Relaxed structures from a DFT study of an O vacancy near the interface of HfSiO4 on Si(001)

They can include metastable forms and reference structures, such as a clean host or a free molecule. Learned potentials proposed many of the starting structures, and made any amorphous part.

A periodic cell (H4Hf19O87Si123), relaxed in r2SCAN:
233
Lattice="10.8885 0 0 0 10.8885 0 -1.2979 0.0441 32.6726" pbc="T T T"
O 1.211 3.934 0.047
O 9.242 1.421 0.122
O 3.592 6.807 0.054
Si 0.253 5.216 0.448
Si 4.822 5.765 0.447
Si 5.632 10.241 0.445
Si 8.101 2.491 0.622
Si 7.434 8.642 0.616
Si 10.345 0.342 0.685
Si 2.281 2.878 0.738
Si 2.552 7.917 0.719
Si 9.327 4.173 1.719
Si 6.483 1.231 1.763
Si 6.455 6.866 1.789
Si 3.844 9.522 1.845
Si 3.842 4.139 1.903
Si 9.191 9.56 1.875
Si 1.042 1.406 2.034
Si 1.106 6.717 2.052
Si 5.193 2.676 3.148
Si 7.891 5.479 3.082
Si 10.561 8.164 3.216
Si 2.468 10.878 3.221
Si 7.859 0.015 3.275
Si 10.58 2.837 3.28
Si 5.127 8.142 3.275
Si 2.505 5.42 3.382
Si 6.568 4.076 4.493
Si 3.809 1.373 4.572
Si 9.23 1.413 4.596
Si 9.196 6.806 4.56
Si 1.086 9.514 4.563
Si 6.504 9.52 4.615
Si 1.081 4.09 4.68
Si 3.827 6.816 4.692
Si 10.62 0.021 5.913
Si 7.883 2.756 5.949
Si 5.223 5.417 5.938
Si 5.15 0.009 5.954
Si 2.447 2.698 5.978
Si 10.579 5.477 5.957
Si 2.429 8.186 5.981
Si 7.868 8.156 5.961
Si 1.082 1.341 7.336
Si 6.525 1.375 7.294
Si 3.829 4.08 7.295
Si 9.245 4.099 7.331
Si 1.061 6.823 7.315
Si 6.537 6.785 7.344
Si 3.794 9.546 7.34
Si 9.258 9.538 7.276
Si 2.451 5.454 8.635
Si 7.893 10.891 8.638
Si -0.279 2.724 8.682
Si 5.177 2.725 8.66
Si 7.897 5.44 8.717
Si -0.284 8.188 8.662
Si 5.159 8.163 8.687
Si 2.439 10.89 8.718
Si 3.834 1.383 10.035
Si 9.228 1.352 10.03
Si 1.116 4.095 10.014
Si 3.781 6.798 10.042
Si 9.265 6.833 10.04
Si 6.55 9.534 10.027
Si 6.519 4.062 10.056
Si 1.069 9.509 10.058
Si 5.199 0.021 11.385
Si 7.856 2.677 11.419
Si 2.498 2.765 11.384
Si 5.148 5.434 11.393
Si -0.241 5.467 11.365
Si 2.431 8.155 11.43
Si 7.897 8.172 11.409
Si -0.303 10.877 11.387
Si 1.127 1.358 12.645
Si 9.263 4.089 12.659
Si 6.507 6.796 12.731
Si 3.841 9.546 12.719
Si 3.84 4.094 12.832
Si 1.081 6.784 12.817
Si 9.228 9.543 12.8
Si 6.503 1.335 12.858
Si -0.224 2.724 13.937
Si 2.508 0.069 14.035
Si 7.871 5.388 14.027
Si -0.316 8.154 14.147
Si 5.2 8.215 14.096
Si 2.476 5.452 14.203
Si 7.839 10.823 14.232
Si 5.152 2.712 14.254
Si 9.32 1.416 15.312
Si 1.158 9.568 15.349
Si 1.077 3.997 15.422
Si 9.102 6.805 15.43
Si 6.61 4.067 15.549
Si 3.888 6.861 15.516
Si 3.797 1.301 15.608
Si 6.437 9.49 15.672
Si -0.092 0.176 16.612
Si -0.491 5.265 16.573
Si 5.652 5.874 16.698
Si 2.744 8.534 16.737
Si 8.343 2.957 16.78
Si 2.081 2.402 16.874
Si 7.324 7.571 16.853
Si 5.109 10.875 17.107
O 9.366 4.173 17.248
O 0.964 1.227 17.391
O 3.765 9.667 17.543
H 10.045 10.311 17.649
O 0.3 6.137 17.698
O 8.152 2.07 18.116
H 5.276 5.516 18.089
O 2.055 8.174 18.201
O 2.355 2.983 18.378
O 7.633 7.577 18.489
Hf 0.555 7.223 19.258
Hf 3.198 9.49 19.603
O 9.912 8.628 19.789
O -0.303 0.562 19.851
Hf 8.81 1.789 19.947
O 3.077 0.717 19.963
Hf 1.445 2.179 19.95
O 9.773 5.939 20.015
O -0.187 3.327 20.13
O 4.111 7.845 20.067
O 4.281 5.182 20.239
O 1.296 9.352 20.199
O 1.887 6.357 20.346
Hf 8.242 7.345 20.334
O 7.625 0.352 20.355
O 5.027 2.561 20.445
O 8.263 3.692 20.493
Si -0.206 9.928 20.475
O 5.248 10.653 20.62
Si 9.657 4.449 20.729
Si 3.457 6.506 20.724
Si 4.413 1.128 20.823
O 2.608 3.299 21.102
Si 4.133 3.809 21.052
O 7.603 8.992 21.314
Si 6.694 10.386 21.472
O 7.038 6.243 21.638
O 1.347 1.046 21.975
O 9.311 1.749 22.147
O 3.115 9.732 22.093
O -0.568 9.979 22.053
O 9.941 4.772 22.304
O 3.593 6.652 22.305
O 9.282 7.401 22.373
O 3.94 1.273 22.469
O 4.765 4.035 22.567
Si 2.613 0.262 22.69
O 6.907 0.608 22.68
O 5.759 9.265 22.668
Si 7.993 1.725 23.149
Si 9.651 6.072 23.234
Hf 7.351 8.025 23.225
Hf -0.201 0.49 23.31
Hf 6.529 5.131 23.262
Hf 4.103 8.258 23.316
O 7.187 3.108 23.403
O 5.73 6.954 23.898
O 2.054 8.049 24.048
O 8.229 5.915 24.055
O 1.986 0.151 24.172
O 0.022 6.218 24.212
Hf 4.644 2.82 24.253
O 8.879 1.054 24.377
O 7.873 9.169 24.672
Si 1.315 6.873 24.906
O -0.188 10.116 24.934
O 5.494 1.233 24.998
O 5.582 4.352 25.199
O 2.419 5.721 25.239
O 3.988 9.213 25.182
O 2.999 3.172 25.264
Hf 1.772 9.475 25.746
Hf 8.897 10.356 25.795
Si 2.506 4.421 26.197
O 0.934 7.741 26.219
Si 5.87 1.059 26.552
Si 4.536 9.231 26.708
O 7.436 0.717 26.851
O 1.051 4.27 26.919
O -1.056 1.188 26.959
O 5.634 8.097 27.062
O 5.112 10.669 27.13
O 5.578 2.464 27.262
Hf 5.688 4.396 27.279
O 1.185 10.621 27.26
O 3.567 4.607 27.439
O 8.98 9.198 27.399
O 3.152 9.103 27.521
O 7.611 4.696 27.744
Si 0.195 0.782 27.846
O 1.127 2.022 28.401
Si 5.796 7.631 28.633
Hf 8.38 1.091 28.653
O 5.179 6.125 28.682
Hf 0.591 4.096 28.774
O 9.565 3.204 28.886
Si 8.466 8.893 28.895
O 3.541 0.851 29.048
Si 8.642 4.593 28.992
O -0.932 5.609 29.049
O 7.385 7.67 28.985
O -0.618 0.32 29.202
O 7.808 10.265 29.439
O 5.244 3.793 29.515
Si 2.313 1.695 29.575
O 1.614 5.715 29.634
O 4.902 8.566 29.578
Hf 3.656 5.042 29.725
Hf 3.346 9.785 29.676
O 7.157 2.075 29.756
O -1.095 8.514 29.814
O 2.406 3.307 29.897
O 1.616 8.771 29.926
O 7.712 4.545 30.33
Si 6.537 3.392 30.423
Hf 0.171 7.02 30.401
O 1.582 0.655 30.593
Hf 0.189 10.096 30.742
O 3.977 5.365 31.599
O 3.855 10.264 31.56
O -0.951 6.09 31.71
O 6.097 3.172 31.95
H 6.558 8.284 31.917
O -1.047 10.783 32.041
O 0.397 8.417 32.053
H 1.692 2.22 32.32

A periodic cell (H4Hf19O87Si123, charge +2), relaxed in r2SCAN:
233
Lattice="10.8885 0 0 0 10.8885 0 -1.2979 0.0441 32.6726" pbc="T T T"
O 1.175 3.906 0.034
O 9.217 1.39 0.118
O 3.576 6.78 0.074
Si 0.238 5.205 0.42
Si 4.811 5.743 0.442
Si 5.622 10.218 0.438
Si 8.085 2.47 0.61
Si 7.412 8.607 0.594
Si 10.329 0.317 0.667
Si 2.247 2.849 0.712
Si 2.54 7.899 0.716
Si 6.466 1.203 1.746
Si 9.313 4.15 1.699
Si 6.435 6.841 1.781
Si 3.832 9.496 1.839
Si 9.168 9.527 1.845
Si 3.816 4.103 1.874
Si 1.014 1.383 2.024
Si 1.086 6.69 2.038
Si 5.159 2.635 3.123
Si 7.863 5.441 3.061
Si 10.527 8.126 3.189
Si 2.436 10.841 3.2
Si 10.547 2.81 3.265
Si 5.102 8.107 3.263
Si 7.832 10.864 3.251
Si 2.477 5.376 3.357
Si 3.778 1.331 4.542
Si 6.535 4.032 4.457
Si 9.165 6.765 4.53
Si 1.049 9.472 4.527
Si 9.198 1.373 4.563
Si 6.479 9.48 4.589
Si 1.054 4.05 4.655
Si 3.798 6.77 4.659
Si 7.839 2.709 5.921
Si 5.186 5.364 5.912
Si 10.541 5.433 5.934
Si 2.386 8.135 5.944
Si 7.831 8.107 5.939
Si 5.109 10.849 5.93
Si 10.578 10.859 5.886
Si 2.412 2.647 5.956
Si 9.219 9.485 7.242
Si 1.042 1.284 7.294
Si 6.484 1.322 7.253
Si 3.794 4.024 7.261
Si 9.206 4.046 7.289
Si 6.499 6.729 7.305
Si 1.025 6.774 7.277
Si 3.75 9.486 7.294
Si 5.132 2.662 8.639
Si 2.407 5.395 8.606
Si -0.328 8.132 8.638
Si 7.84 10.833 8.609
Si -0.325 2.661 8.65
Si 7.852 5.379 8.69
Si 5.106 8.098 8.656
Si 2.389 10.821 8.686
Si 3.785 1.302 9.986
Si 9.176 1.292 9.984
Si 1.072 4.028 9.965
Si 6.481 3.992 10.017
Si 3.737 6.73 10.005
Si 9.222 6.767 9.995
Si 1.025 9.446 10.025
Si 6.487 9.472 9.975
Si 2.446 2.685 11.347
Si -0.293 5.387 11.335
Si 7.813 2.61 11.406
Si 5.098 5.349 11.368
Si 2.379 8.08 11.408
Si 7.833 8.107 11.361
Si -0.372 10.813 11.359
Si 5.135 10.833 11.367
Si 1.05 1.304 12.592
Si 9.216 4.023 12.638
Si 6.467 6.716 12.67
Si 3.783 9.464 12.693
Si 9.142 9.477 12.741
Si 6.446 1.261 12.815
Si 3.805 3.98 12.782
Si 1.032 6.691 12.767
Si -0.283 2.664 13.964
Si 7.819 5.316 14.026
Si 2.381 10.87 13.992
Si 2.437 5.332 14.144
Si -0.413 8.061 14.066
Si 5.14 8.083 14.06
Si 7.77 10.766 14.214
Si 5.127 2.629 14.258
Si 9.242 1.347 15.306
Si 1.035 9.429 15.256
Si 1.046 3.948 15.415
Si 3.817 6.715 15.448
Si 9.041 6.751 15.393
Si 3.67 1.248 15.525
Si 6.579 4.006 15.559
Si 6.424 9.339 15.61
Si 2.754 8.5 16.538
Si -0.178 0.046 16.553
Si -0.464 5.309 16.599
Si 4.448 10.188 16.631
Si 5.578 5.794 16.712
Si 8.366 2.948 16.82
Si 1.987 2.311 16.896
Si 7.292 7.475 16.907
O 0.918 1.093 17.196
O 9.399 4.182 17.223
O 0.326 6.291 17.62
H 9.998 10.227 17.647
H 5.161 5.404 18.079
O 2.291 8.388 18.136
O 8.189 2.084 18.152
O 4.407 10.304 18.247
O 2.247 2.851 18.393
O 7.671 7.573 18.494
Hf 0.705 7.426 19.18
O 9.99 8.728 19.787
Hf 3.382 9.653 19.795
O -0.213 0.668 19.885
Hf 8.886 1.875 20.017
O 9.877 6.051 20.003
O 3.12 0.885 20.179
Hf 1.505 2.296 20.169
O -0.125 3.437 20.179
O 2.003 6.491 20.23
O 4.258 7.954 20.173
O 1.372 9.434 20.152
O 4.395 5.302 20.29
O 7.684 0.449 20.404
Hf 8.335 7.423 20.375
O 8.331 3.796 20.467
Si -0.116 10.019 20.49
O 5.105 2.691 20.552
Si 9.714 4.574 20.734
Si 3.541 6.62 20.749
O 5.305 10.806 20.74
Si 4.482 1.278 20.977
Si 4.229 3.959 21.143
O 2.689 3.493 21.179
O 7.664 9.078 21.329
Si 6.763 10.474 21.532
O 7.144 6.314 21.666
O 1.406 1.198 22.104
O -0.453 10.066 22.07
O 9.376 1.827 22.179
O 3.167 9.861 22.155
O 9.958 4.875 22.315
O 3.553 6.731 22.338
O 9.354 7.505 22.384
O 4.001 1.412 22.614
O 6.988 0.684 22.742
O 4.845 4.162 22.655
O 5.816 9.34 22.695
Si 2.675 0.38 22.794
Si 8.072 1.804 23.199
Hf 7.406 8.105 23.243
Hf 6.628 5.203 23.322
Si 9.716 6.178 23.253
Hf 4.161 8.316 23.35
Hf -0.143 0.542 23.389
O 7.28 3.195 23.443
O 5.774 7.023 23.893
O 8.304 6.049 24.097
O 2.118 8.122 24.097
O 0.101 6.286 24.21
O 2.02 0.218 24.255
Hf 4.715 2.908 24.328
O 8.961 1.132 24.421
O 7.908 9.258 24.684
Si 1.379 6.931 24.934
O 5.557 1.293 25.019
O -0.148 10.152 24.983
O 5.671 4.451 25.244
O 4.055 9.274 25.2
O 3.055 3.23 25.309
O 2.475 5.775 25.27
Hf 1.82 9.515 25.801
Hf 8.933 10.412 25.838
Si 2.541 4.477 26.231
O 0.982 7.78 26.255
Si 5.911 1.119 26.578
Si 4.601 9.282 26.723
O 7.478 0.791 26.881
O 1.08 4.314 26.936
O -1.012 1.221 26.99
O 5.682 8.137 27.089
O 5.17 10.717 27.154
O 5.586 2.527 27.267
Hf 5.729 4.459 27.317
O 1.207 10.613 27.347
O 8.991 9.237 27.423
O 3.593 4.663 27.48
O 3.208 9.146 27.53
O 7.647 4.73 27.787
Si 0.227 0.808 27.887
O 1.168 2.052 28.411
Hf 8.411 1.135 28.688
O 5.21 6.17 28.713
Si 5.825 7.675 28.663
Hf 0.618 4.118 28.788
O 9.592 3.23 28.929
Si 8.483 8.934 28.92
Si 8.67 4.619 29.035
O 7.411 7.709 29.028
O 3.587 0.884 29.061
O -0.906 5.636 29.072
O -0.596 0.369 29.245
O 5.268 3.834 29.53
O 7.834 10.306 29.47
Si 2.355 1.723 29.582
O 1.636 5.738 29.649
O 4.924 8.611 29.599
Hf 3.675 5.075 29.723
Hf 3.355 9.813 29.662
O 7.168 2.105 29.778
O -1.067 8.548 29.822
O 2.433 3.332 29.919
O 1.633 8.775 29.935
Si 6.549 3.422 30.439
O 7.736 4.566 30.374
Hf 0.185 7.038 30.39
O 1.624 0.661 30.583
Hf 0.221 10.11 30.74
O 3.996 5.369 31.612
O 3.846 10.269 31.567
O -0.946 6.102 31.71
H 6.536 8.236 31.901
O 6.086 3.18 31.96
O 0.404 8.422 32.061
O -1.028 10.774 32.05
H 1.649 2.176 32.303

A periodic cell (H4Hf19O87Si123, charge +1, net moment 1 μB), relaxed in r2SCAN:
233
Lattice="10.8885 0 0 0 10.8885 0 -1.2979 0.0441 32.6726" pbc="T T T"
O 1.182 3.903 0.033
O 9.22 1.385 0.115
O 3.573 6.774 0.065
Si 0.24 5.197 0.428
Si 4.809 5.74 0.448
Si 5.624 10.215 0.445
Si 8.088 2.463 0.615
Si 7.413 8.602 0.601
Si 10.33 0.312 0.671
Si 2.251 2.845 0.718
Si 2.542 7.893 0.721
Si 9.314 4.145 1.705
Si 6.468 1.199 1.752
Si 6.436 6.835 1.786
Si 3.834 9.492 1.842
Si 3.819 4.099 1.881
Si 9.171 9.522 1.851
Si 1.018 1.377 2.025
Si 1.088 6.685 2.042
Si 5.162 2.632 3.128
Si 7.866 5.436 3.065
Si 10.53 8.121 3.194
Si 2.439 10.838 3.203
Si 10.552 2.802 3.268
Si 5.104 8.103 3.267
Si 7.836 10.859 3.255
Si 2.479 5.372 3.361
Si 3.779 1.328 4.549
Si 6.537 4.03 4.466
Si 9.166 6.762 4.537
Si 1.052 9.469 4.534
Si 9.201 1.369 4.571
Si 6.48 9.478 4.596
Si 1.055 4.047 4.662
Si 3.799 6.768 4.667
Si 7.844 2.705 5.922
Si 5.188 5.362 5.914
Si 10.544 5.429 5.934
Si 2.389 8.133 5.947
Si 7.834 8.104 5.94
Si 5.112 10.846 5.931
Si 10.582 10.856 5.887
Si 2.413 2.645 5.957
Si 9.22 9.485 7.248
Si 1.043 1.283 7.301
Si 6.485 1.322 7.26
Si 3.794 4.025 7.267
Si 9.208 4.045 7.296
Si 6.499 6.729 7.312
Si 1.025 6.773 7.283
Si 3.751 9.485 7.301
Si -0.323 2.66 8.649
Si 5.134 2.662 8.636
Si 2.407 5.395 8.604
Si -0.325 8.131 8.636
Si 7.842 10.832 8.607
Si 7.854 5.378 8.688
Si 5.108 8.097 8.654
Si 2.391 10.821 8.684
Si 3.785 1.306 9.989
Si 9.176 1.293 9.987
Si 1.072 4.029 9.969
Si 6.48 3.995 10.02
Si 3.735 6.731 10.009
Si 9.223 6.769 9.999
Si 1.023 9.448 10.029
Si 6.489 9.473 9.979
Si 2.448 2.686 11.34
Si -0.293 5.388 11.329
Si 7.813 2.611 11.399
Si 5.098 5.35 11.361
Si 2.378 8.081 11.403
Si 7.836 8.108 11.355
Si -0.371 10.815 11.353
Si 5.137 10.835 11.36
Si 1.049 1.31 12.592
Si 9.215 4.023 12.638
Si 6.468 6.716 12.669
Si 3.782 9.47 12.692
Si 9.145 9.48 12.742
Si 6.447 1.263 12.815
Si 3.803 3.984 12.782
Si 1.029 6.693 12.768
Si -0.281 2.667 13.951
Si 7.819 5.318 14.014
Si 5.141 8.087 14.045
Si 2.382 10.873 13.979
Si 2.435 5.334 14.136
Si -0.414 8.064 14.059
Si 5.127 2.631 14.248
Si 7.773 10.768 14.206
Si 9.244 1.354 15.304
Si 1.037 9.434 15.252
Si 1.043 3.951 15.416
Si 3.818 6.72 15.438
Si 9.043 6.748 15.392
Si 3.668 1.25 15.524
Si 6.58 4.008 15.555
Si 6.422 9.341 15.605
Si -0.171 0.054 16.543
Si 2.762 8.508 16.521
Si -0.469 5.307 16.584
Si 4.454 10.194 16.613
Si 5.582 5.801 16.695
Si 8.364 2.953 16.807
Si 1.99 2.315 16.878
Si 7.293 7.481 16.886
O 0.921 1.098 17.209
O 9.396 4.184 17.23
O 0.32 6.289 17.62
H 10.002 10.234 17.638
O 8.181 2.094 18.15
H 5.166 5.42 18.067
O 2.301 8.396 18.131
O 4.413 10.301 18.237
O 2.251 2.855 18.384
O 7.666 7.575 18.485
Hf 0.711 7.433 19.154
O 9.988 8.726 19.779
Hf 3.379 9.648 19.767
O -0.219 0.67 19.883
Hf 8.879 1.88 20
O 9.865 6.047 20
Hf 1.499 2.289 20.14
O 1.369 9.44 20.145
O 3.113 0.876 20.176
O -0.135 3.43 20.172
O 1.996 6.493 20.221
O 4.254 7.954 20.181
O 4.384 5.299 20.291
O 7.682 0.45 20.4
Hf 8.334 7.424 20.35
O 5.095 2.686 20.549
O 8.323 3.793 20.479
Si -0.119 10.018 20.48
Si 9.71 4.571 20.729
Si 3.531 6.619 20.745
O 5.302 10.804 20.737
Si 4.474 1.272 20.971
Si 4.215 3.953 21.137
O 2.676 3.483 21.17
O 7.66 9.075 21.32
Si 6.761 10.472 21.522
O 7.14 6.313 21.658
O 1.4 1.193 22.102
O -0.461 10.063 22.061
O 9.37 1.824 22.181
O 3.162 9.858 22.16
O 9.964 4.872 22.311
O 3.539 6.725 22.337
O 9.35 7.503 22.383
O 3.996 1.409 22.61
O 4.834 4.158 22.65
O 6.986 0.673 22.74
O 5.813 9.333 22.689
Si 2.668 0.379 22.791
Si 8.064 1.798 23.196
Si 9.711 6.174 23.247
Hf 7.402 8.1 23.23
Hf 6.622 5.203 23.301
Hf 4.153 8.315 23.336
Hf -0.151 0.541 23.375
O 7.259 3.182 23.442
O 5.77 7.014 23.881
O 8.299 6.035 24.088
O 2.111 8.117 24.095
O 0.092 6.282 24.211
O 2.019 0.216 24.256
Hf 4.724 2.903 24.322
O 8.951 1.127 24.421
O 7.907 9.244 24.681
Si 1.372 6.927 24.933
O 5.553 1.282 25.018
O -0.152 10.149 24.975
O 5.669 4.446 25.245
O 4.053 9.264 25.194
O 3.06 3.228 25.302
O 2.467 5.77 25.269
Hf 1.818 9.513 25.793
Hf 8.931 10.404 25.83
Si 2.543 4.47 26.227
O 0.976 7.777 26.252
Si 5.908 1.108 26.576
Si 4.596 9.271 26.719
O 7.476 0.781 26.88
O 1.083 4.303 26.936
O -1.015 1.214 26.99
O 5.677 8.126 27.083
O 5.17 10.705 27.152
O 5.583 2.517 27.264
Hf 5.728 4.45 27.314
O 1.207 10.612 27.337
O 8.994 9.233 27.419
O 3.595 4.658 27.476
O 3.204 9.14 27.526
O 7.648 4.72 27.783
Si 0.226 0.801 27.885
O 1.165 2.045 28.412
Hf 8.412 1.124 28.685
O 5.213 6.161 28.713
Si 5.826 7.667 28.658
Hf 0.619 4.112 28.788
O 9.594 3.221 28.926
Si 8.488 8.925 28.916
Si 8.671 4.609 29.033
O 7.413 7.7 29.017
O 3.586 0.878 29.059
O -0.905 5.626 29.07
O -0.594 0.357 29.242
O 5.268 3.825 29.529
O 7.835 10.295 29.468
Si 2.353 1.716 29.584
O 1.637 5.731 29.648
O 4.927 8.605 29.593
Hf 3.677 5.068 29.728
Hf 3.358 9.808 29.67
O 7.168 2.098 29.77
O -1.065 8.537 29.821
O 2.434 3.326 29.917
O 1.638 8.772 29.937
Si 6.55 3.412 30.44
O 7.736 4.556 30.37
Hf 0.187 7.029 30.401
O 1.624 0.654 30.584
Hf 0.221 10.102 30.746
O 3.994 5.363 31.612
O 3.853 10.264 31.567
O -0.945 6.091 31.711
H 6.532 8.236 31.905
O 6.088 3.169 31.959
O -1.032 10.771 32.046
O 0.403 8.416 32.061
H 1.654 2.178 32.304

A periodic cell (H4Hf19O87Si123, charge -2), relaxed in r2SCAN:
233
Lattice="10.8885 0 0 0 10.8885 0 -1.2979 0.0441 32.6726" pbc="T T T"
O 1.216 3.951 0.088
O 3.588 6.826 0.059
O 9.261 1.446 0.15
Si 4.824 5.785 0.442
Si 0.258 5.236 0.482
Si 5.628 10.257 0.459
Si 8.117 2.515 0.648
Si 10.362 0.363 0.711
Si 2.553 7.936 0.736
Si 7.438 8.669 0.653
Si 2.291 2.9 0.781
Si 6.487 1.258 1.782
Si 9.333 4.199 1.758
Si 6.45 6.887 1.812
Si 3.854 4.172 1.931
Si 3.846 9.542 1.87
Si 9.197 9.593 1.913
Si 1.05 1.427 2.073
Si 1.109 6.745 2.082
Si 7.895 5.511 3.116
Si 5.204 2.705 3.177
Si 2.479 0.014 3.257
Si 7.861 0.052 3.308
Si 10.589 2.866 3.317
Si 5.129 8.166 3.305
Si 10.567 8.196 3.252
Si 2.516 5.454 3.412
Si 6.574 4.108 4.532
Si 3.819 1.405 4.61
Si 9.23 1.451 4.638
Si 9.2 6.84 4.599
Si 1.09 9.548 4.606
Si 1.09 4.125 4.718
Si 3.829 6.85 4.736
Si 6.506 9.553 4.652
Si 10.624 0.061 5.946
Si 5.158 0.051 5.993
Si 2.457 2.732 6.01
Si 7.889 2.798 5.987
Si 5.228 5.455 5.972
Si 10.585 5.516 5.991
Si 2.433 8.223 6.02
Si 7.875 8.193 5.994
Si 6.532 1.424 7.34
Si 3.833 4.12 7.334
Si 9.262 9.581 7.314
Si 1.087 1.384 7.373
Si 9.249 4.144 7.373
Si 6.54 6.828 7.382
Si 1.062 6.864 7.358
Si 3.797 9.588 7.381
Si 2.442 0.049 8.747
Si 7.9 0.049 8.671
Si -0.271 2.769 8.714
Si 5.186 2.777 8.697
Si 2.458 5.498 8.664
Si -0.279 8.238 8.695
Si 5.166 8.204 8.717
Si 7.903 5.491 8.751
Si 3.84 1.429 10.063
Si 9.233 1.401 10.066
Si 1.123 4.143 10.05
Si 6.524 4.123 10.102
Si 3.783 6.847 10.078
Si 9.265 6.889 10.077
Si 1.077 9.558 10.097
Si 6.556 9.579 10.061
Si -0.293 0.039 11.418
Si 5.203 0.071 11.408
Si 7.86 2.73 11.438
Si 2.51 2.808 11.399
Si -0.234 5.528 11.381
Si 5.158 5.516 11.439
Si 7.901 8.23 11.44
Si 2.439 8.202 11.457
Si 1.152 1.403 12.669
Si 9.259 4.156 12.667
Si 1.079 6.847 12.846
Si 6.499 6.904 12.795
Si 3.848 9.599 12.753
Si 9.234 9.594 12.842
Si 6.503 1.389 12.883
Si 3.839 4.148 12.85
Si -0.209 2.795 13.906
Si 7.873 5.456 14.024
Si 2.492 0.092 14.057
Si 2.479 5.518 14.201
Si -0.299 8.218 14.19
Si 5.198 8.314 14.172
Si 5.164 2.77 14.267
Si 7.85 10.902 14.257
Si 9.345 1.502 15.288
Si 1.061 4.068 15.401
Si 9.094 6.861 15.438
Si 1.184 9.614 15.437
Si 6.626 4.125 15.549
Si 3.869 6.922 15.534
Si 3.716 1.415 15.611
Si 6.514 9.567 15.778
Si -0.104 0.26 16.613
Si -0.504 5.311 16.558
Si 5.633 5.919 16.682
Si 8.352 3.006 16.763
Si 2.767 8.547 16.816
Si 2.021 2.5 16.87
Si 7.315 7.581 16.856
Si 4.942 0.025 17.076
O 9.372 4.213 17.265
O 0.897 1.345 17.448
O 3.855 9.646 17.618
H 9.974 10.396 17.604
O 0.327 6.166 17.671
O 8.124 2.077 18.072
H 5.256 5.544 18.068
O 2.113 8.148 18.28
O 2.399 3.041 18.358
O 7.616 7.54 18.487
Hf 0.586 7.15 19.291
Si 4.752 0.926 19.373
O 3.099 0.601 19.563
O 9.9 8.541 19.743
O -0.349 0.437 19.808
Hf 3.191 9.368 19.817
Hf 8.81 1.726 19.898
Hf 1.496 2.053 19.869
O 5.06 2.384 20.04
O 9.797 5.869 19.989
O -0.145 3.229 20.11
O 7.485 0.374 20.225
O 4.297 5.002 20.211
O 4.133 7.691 20.162
O 1.911 6.219 20.35
Hf 8.235 7.281 20.316
O 1.255 9.213 20.294
O 5.18 10.497 20.348
O 8.3 3.629 20.44
Si -0.245 9.828 20.466
Si 9.704 4.369 20.69
Si 3.486 6.308 20.75
Si 4.233 3.534 20.895
O 2.7 3.08 21.032
O 7.581 8.983 21.226
Si 6.585 10.351 21.352
O 7.02 6.219 21.623
O 1.347 0.925 21.857
O 3.146 9.736 22.023
O -0.647 9.874 22.032
O 9.298 1.631 22.07
O 9.955 4.712 22.268
O 3.607 6.473 22.341
O 9.266 7.345 22.339
O 4.923 3.788 22.391
O 5.703 9.227 22.541
O 6.868 0.558 22.576
Si 2.63 0.266 22.67
O 3.806 1.309 22.909
Si 7.979 1.641 23.075
Hf 7.311 8.001 23.143
Si 9.632 6.009 23.196
Hf -0.215 0.374 23.264
O 7.305 3.084 23.34
Hf 6.521 5.029 23.257
Hf 4.091 8.167 23.258
O 5.719 6.958 23.858
O 8.219 5.843 24.018
O 2.043 7.97 23.975
Hf 4.576 2.656 24.126
O 1.82 10.869 24.066
O 0.008 6.157 24.173
O 8.853 0.957 24.311
O 7.81 9.112 24.64
Si 1.317 6.798 24.849
O -0.263 10 24.923
O 5.693 1.306 24.977
O 5.601 4.378 25.124
O 3.951 9.16 25.128
O 2.42 5.65 25.188
O 3.021 3.105 25.279
Hf 1.723 9.418 25.683
Hf 8.838 10.295 25.763
Si 2.53 4.368 26.172
O 0.947 7.664 26.169
Si 5.9 1.087 26.541
Si 4.504 9.25 26.657
O 7.426 0.649 26.904
O 9.816 1.16 26.931
O 1.075 4.246 26.911
O 5.644 8.164 27.047
O 5.023 10.728 27.017
Hf 5.702 4.411 27.16
O 1.193 10.627 27.17
O 5.624 2.482 27.277
O 3.59 4.592 27.411
O 8.978 9.156 27.386
O 3.145 9.088 27.503
O 7.62 4.705 27.705
Si 0.197 0.758 27.797
O 1.119 1.996 28.384
O 5.183 6.129 28.618
Si 5.793 7.638 28.6
Hf 8.398 1.077 28.657
Hf 0.598 4.087 28.759
O 9.565 3.195 28.855
Si 8.476 8.872 28.887
Si 8.642 4.588 28.957
O -0.925 5.598 29.04
O 7.38 7.662 28.972
O 3.524 0.827 29.052
O -0.595 0.276 29.163
O 7.836 10.246 29.448
O 5.246 3.79 29.547
Si 2.297 1.681 29.568
O 1.617 5.706 29.625
O 4.904 8.55 29.573
Hf 3.685 5.031 29.698
Hf 3.35 9.765 29.677
O 7.174 2.062 29.768
O -1.09 8.491 29.815
O 2.403 3.297 29.869
O 1.614 8.774 29.924
O 7.722 4.542 30.3
Si 6.552 3.387 30.424
Hf 0.182 7.008 30.412
O 1.561 0.67 30.608
Hf 0.182 10.097 30.75
O 3.962 5.391 31.582
O 3.852 10.252 31.566
O -0.939 6.09 31.726
O 6.135 3.19 31.961
H 6.567 8.314 31.954
O 0.402 8.428 32.059
O -1.046 10.803 32.051
H 1.697 2.248 32.353
